First-principles data

HSE06 hybrid DFT run on triclinic Cs(Cl2)(NO3)2 (P-1, no. 2) finished: theoretical single-spin-channel band gap = 4.84 eV
r2SCAN+U run on tetragonal Cs2PuCl4 (I4/mmm, no. 139) finished: local magnetic moment on Pu = 5.42 μ_B
r2SCAN meta-GGA run on C15 SrPd2 finished: stiffness coefficient c11 = 125 GPa, stiffness coefficient c12 = 74.0 GPa, stiffness coefficient c44 = 42.9 GPa
r2SCAN meta-GGA run on Rb5PuO6 (C2/m) finished: hole effective density of states (Nv) at 300 K = 4.5e+20 cm⁻³, ΔE to next VB (same spin) = 0.00 eV, separation of the valence-band edges of the two spin channels = 0.04 eV
r2SCAN meta-GGA run on Sr2Cu4Zn5 (C2/m) finished: Cu 3d orbital occupancy per atom = 9.8, Cu 3d-band center vs. E_F (occupied states) = -3.23 eV, Zn 3d orbital occupancy per atom = 10, Zn 3d-band center vs. E_F (occupied states) = -7.53 eV
r2SCAN + SOC run on tetragonal Rb2KHTe (P4/mmm, no. 123) finished: spin-orbit split-off energy = 0.68 eV, valence-band spin-splitting energy = 0.00 meV, spin-splitting coefficient α_VB = 0.00 eV Å, CB spin splitting = 0.00 meV, conduction-band spin-splitting coefficient α = 0.00 eV Å
r2SCAN+rVV10 run on rhombohedral Cs3Dy3HfS8 (R-3m, no. 166) finished: formation energy from the elements = -2.1 eV per atom
r2SCAN meta-GGA run on rhombohedral Y3Cu2Al7 (R-3m, no. 166) finished: stiffness coefficient c11 = 181 GPa, stiffness coefficient c12 = 43.0 GPa, stiffness coefficient c13 = 53.7 GPa, stiffness coefficient c33 = 192 GPa, stiffness coefficient c44 = 78.8 GPa, stiffness coefficient c14 = -3.9 GPa